Simulation summary

## atomic H on the Al-terminated θ-CuAl2(001) surface, H coverage 9.6 atoms/nm² (7 per cell), most weakly bound adatom at its most stable site, the rest staying adsorbed
rev-vdW-DF2 results
smallest of the three hydrogen vibration frequencies in the rigid-lattice approximation: 395 cm^-1
frequency ν of the second stiffest of the three localized H modes with the host held fixed: 478 cm^-1
H vib. freq. (fixed host, max. of 3 modes): 1755 cm^-1

## interstitial H in the subsurface of Si-terminated C54-TiSi₂(111), axes a < b < c, the most weakly bound atom of an adsorbed layer of 10.3 H atoms/nm² (7 per cell), with the others left on the surface, most stable site 2.15 to 4.3 Å deep
rev-vdW-DF2 results
remark: the clean surface is partly reconstructed; the layer reconstructs the surface, and other reconstructions may be lower
smallest of the three hydrogen vibration frequencies in the rigid-lattice approximation: 781 cm^-1
frequency ν of the second stiffest of the three localized H modes with the host held fixed: 977 cm^-1
H vib. freq. (fixed host, max. of 3 modes): 1475 cm^-1

## atomic H on the W(110) surface, 1.8 H atoms/nm², most stable site
rev-vdW-DF2 results
smallest of the three hydrogen vibration frequencies in the rigid-lattice approximation: 718 cm^-1
frequency ν of the second stiffest of the three localized H modes with the host held fixed: 818 cm^-1
H vib. freq. (fixed host, max. of 3 modes): 1187 cm^-1

## one hydrogen atom introduced into the amorphous WN structure, one structural model, energetically preferred site, distances to N: 1.03, 2.32, 2.38 Å
r2SCAN meta-GGA results
remark: a learned potential made the glass
lowest of the three local vibrational mode (LVM) frequencies of H in the frozen host: 915 cm^-1
median of the three hydrogen vibration frequencies in the frozen-host approximation: 1011 cm^-1
ω_max of the three H vibrational modes in the frozen-host approximation: 3255 cm^-1

## subsurface interstitial H under the Ir(111) surface, the most weakly bound atom of an adsorbed layer of 10.3 H atoms/nm² (6 per cell), with the others left on the surface, most stable site 2.15 to 4.3 Å deep
rev-vdW-DF2 results
smallest of the three hydrogen vibration frequencies in the rigid-lattice approximation: 520 cm^-1
frequency ν of the second stiffest of the three localized H modes with the host held fixed: 549 cm^-1
H vib. freq. (fixed host, max. of 3 modes): 569 cm^-1

## subsurface interstitial H under the Ni-terminated δ-Ni2Si(100) surface, axes b < a < c, 1.9 H atoms/nm², most stable site up to 2.15 Å deep
rev-vdW-DF2 results
smallest of the three hydrogen vibration frequencies in the rigid-lattice approximation: 867 cm^-1
frequency ν of the second stiffest of the three localized H modes with the host held fixed: 1021 cm^-1
H vib. freq. (fixed host, max. of 3 modes): 1249 cm^-1

## atomic H on the Al-terminated RuAl(100) surface, the most weakly bound atom of an adsorbed layer of 9.8 H atoms/nm² (7 per cell), with the others left on the surface, most stable site
rev-vdW-DF2 results
smallest of the three hydrogen vibration frequencies in the rigid-lattice approximation: 406 cm^-1
frequency ν of the second stiffest of the three localized H modes with the host held fixed: 636 cm^-1
H vib. freq. (fixed host, max. of 3 modes): 1717 cm^-1

## H at a subsurface interstitial site of the Al/Ni-terminated NiAl(110) surface, 10.0 H/nm² adlayer (7 per cell), weakest-bound atom placed in its most stable position at most 2.15 Å beneath the surface, all others adsorbed
rev-vdW-DF2 results
smallest of the three hydrogen vibration frequencies in the rigid-lattice approximation: 650 cm^-1
frequency ν of the second stiffest of the three localized H modes with the host held fixed: 667 cm^-1
H vib. freq. (fixed host, max. of 3 modes): 1632 cm^-1

## atomic H on the Si-terminated tetragonal MoSi2(112) surface, H coverage 9.7 atoms/nm² (8 per cell), most weakly bound adatom at its most stable site, the rest staying adsorbed
rev-vdW-DF2 results
smallest of the three hydrogen vibration frequencies in the rigid-lattice approximation: 418 cm^-1
frequency ν of the second stiffest of the three localized H modes with the host held fixed: 568 cm^-1
H vib. freq. (fixed host, max. of 3 modes): 1743 cm^-1

## one hydrogen atom introduced into the amorphous Pd₇₈Cu₆Si₁₆ structure, individual cell, minimum-energy site, local environment: Pd at 1.81, 1.81, 1.87, 1.87 Å
r2SCAN meta-GGA results
remark: a learned potential made the glass
lowest of the three local vibrational mode (LVM) frequencies of H in the frozen host: 640 cm^-1
median of the three hydrogen vibration frequencies in the frozen-host approximation: 744 cm^-1
ω_max of the three H vibrational modes in the frozen-host approximation: 924 cm^-1